DFT results

Crystal  Space group  System  Functional  Remark  Result
Al2AsSb  R3m  +2.4% biaxial strain in the (10-10) plane, other dimensions held  MACE-MPA-0+D3(BJ) (machine-learned potential)  -  elastic strain energy 13.93 meV/atom; mean biaxial stress (tension positive) 3.407 GPa
In2AlAsSb2  Imm2  -4.5% biaxial strain in the (001) plane, other dimensions held  SevenNet-0 (machine-learned potential)  -  elastic strain energy 41.61 meV/atom; mean biaxial stress (tension positive) -5.120 GPa
GaSc3O6  R3  +1% biaxial strain in the (0001) plane  DFT (PBEsol)  -  elastic strain energy 2.395 meV/atom; mean biaxial stress (tension positive) 3.680 GPa
LiF2H  No. 166  +2% biaxial strain in the (0001) plane, other dimensions held  PET-OMat-S (machine-learned potential)  -  elastic strain energy 1.631 meV/atom; mean biaxial stress (tension positive) 1.418 GPa
MoSeS  No. 164  -1% uniaxial strain along [11-20]  rev-vdW-DF2  -  elastic strain energy 1.232 meV/atom; uniaxial tensile stress (negative in compression) -1.948 GPa
RuRhCo8  No. 156  +2% uniaxial strain along [11-20], other dimensions held  MACE-MPA-0 (machine-learned potential)  -  elastic strain energy 5.017 meV/atom; uniaxial tensile stress (negative in compression) 6.667 GPa
Zn5SeTe4  Imm2  +2.25% biaxial strain in the (001) plane, other dimensions held  DFT (PBEsol)  -  elastic strain energy 8.320 meV/atom; mean biaxial stress (tension positive) 2.396 GPa
CsI  No. 225  +2% biaxial strain in the (111) plane  DFT (PBEsol)  -  elastic strain energy 1.301 meV/atom; mean biaxial stress (tension positive) 0.189 GPa
V5CN4  No. 166  -1% biaxial strain in the (11-20) plane  PET-OMAD-S (machine-learned potential)  -  elastic strain energy 2.825 meV/atom; mean biaxial stress (tension positive) -5.368 GPa
Sc3InAlN5  No. 8  +3.6% biaxial strain in the (100) plane, other dimensions held  r2SCAN meta-GGA  doubtful  elastic strain energy 41.64 meV/atom
Bi2Sb2Se3Te3  No. 8  -1.5% biaxial strain in the (001) plane  PBE+D3(BJ)  -  elastic strain energy 2.636 meV/atom; mean biaxial stress (tension positive) -0.952 GPa
ScZnInO4  R3m  +1.5% biaxial strain in the (0001) plane  PET-OMat-S (machine-learned potential)  -  elastic strain energy 5.340 meV/atom; mean biaxial stress (tension positive) 4.193 GPa
PtNi3Ge4  No. 6  +1.5% biaxial strain in the (100) plane  MACE-MPA-0 (machine-learned potential)  -  elastic strain energy 1.977 meV/atom; mean biaxial stress (tension positive) 1.428 GPa
WZ GaAs  -  +1.2% biaxial strain in the (0001) plane  r2SCAN meta-GGA  -  elastic strain energy 3.518 meV/atom; mean biaxial stress (tension positive) 2.021 GPa
Sc4In3N7  No. 166  +2% biaxial strain in the (0001) plane, other dimensions held  PET-OMAD-S (machine-learned potential)  -  elastic strain energy 13.26 meV/atom; mean biaxial stress (tension positive) 8.650 GPa
CrN  No. 139  -2.4% uniaxial strain along [110]  DFT (PBEsol)  doubtful: it includes the strain energy of another functional's geometry  elastic strain energy -2.708 meV/atom
Ti4AlN3  No. 194  +3% biaxial strain in the (0001) plane, other dimensions held  GFN1-xTB (tight binding)  -  elastic strain energy 24.96 meV/atom; mean biaxial stress (tension positive) 11.98 GPa
CuAlC2O6  R-3  +0.75% biaxial strain in the (0001) plane  MACE-MPA-0 (machine-learned potential)  -  elastic strain energy 0.875 meV/atom; mean biaxial stress (tension positive) 1.901 GPa
AgCrTe2  No. 160  +3% biaxial strain in the (0001) plane  SevenNet-l3i5 (machine-learned potential)  -  elastic strain energy 10.18 meV/atom; mean biaxial stress (tension positive) 2.064 GPa
Mg2PdAg  No. 123  +3.6% biaxial strain in the (110) plane  PET-OMat-S (machine-learned potential)  -  elastic strain energy 15.78 meV/atom; mean biaxial stress (tension positive) 3.739 GPa
TiGeSiO6  No. 3  -3% uniaxial strain along [010]  rigid-ion Morse (force field)  -  elastic strain energy 3.045 meV/atom; uniaxial tensile stress (negative in compression) -1.853 GPa
Pd4Se  No. 114  +1% biaxial strain in the (001) plane, other dimensions held  PET-OMAD-S (machine-learned potential)  -  elastic strain energy 3.080 meV/atom; mean biaxial stress (tension positive) 3.119 GPa
InSe  -  2D slab, +1.6% uniaxial strain in its plane, at right angles to a shortest lattice vector, other dimensions held  DFT (PBEsol)  -  elastic strain energy 1.368 meV/atom; 2D uniaxial stress σ (positive in tension) 0.850 N/m
Nb3Te4  P63/m  +1.5% biaxial strain in the (0001) plane, other dimensions held  SevenNet-l3i5 (machine-learned potential)  -  elastic strain energy 3.731 meV/atom; mean biaxial stress (tension positive) 1.446 GPa
rock-salt PbTe  -  +2.4% uniaxial strain along [001], other dimensions held  DFT (PBEsol)  -  elastic strain energy 6.824 meV/atom; uniaxial tensile stress (negative in compression) 2.619 GPa
stannite Cu2CdGeSe4  No. 121  +0.75% biaxial strain in the (110) plane  PET-OMAD-S (machine-learned potential)  -  elastic strain energy 0.829 meV/atom; mean biaxial stress (tension positive) 0.775 GPa
InGaO3  No. 155  +0.5% biaxial strain in the (0001) plane  PET-OMat-S (machine-learned potential)  -  elastic strain energy 0.580 meV/atom; mean biaxial stress (tension positive) 1.508 GPa
LiF  Fm-3m  +1% uniaxial strain along [001], other dimensions held  DFT (PBEsol)  -  elastic strain energy 0.283 meV/atom; uniaxial tensile stress (negative in compression) 1.184 GPa
Mo4S4SeTe3  No. 8  -0.8% biaxial strain in the (100) plane  PBE+D3(BJ)  -  elastic strain energy 1.890 meV/atom; mean biaxial stress (tension positive) -1.780 GPa
Ni3AgCu2Bi2  No. 25  -2.4% uniaxial strain along [010], other dimensions held  SevenNet-0 (machine-learned potential)  -  elastic strain energy 3.132 meV/atom; uniaxial tensile stress (negative in compression) -2.578 GPa
Ba4HfZr3O12  No. 229  -1% biaxial strain in the (001) plane  PET-OMAD-S (machine-learned potential)  -  elastic strain energy 3.273 meV/atom; mean biaxial stress (tension positive) -3.673 GPa
Ru5GeSi4  No. 166  +3.6% shear strain between [1-100] and [11-20]  SevenNet-l3i5 (machine-learned potential)  -  elastic strain energy 2.984 meV/atom; shear stress τ 2.052 GPa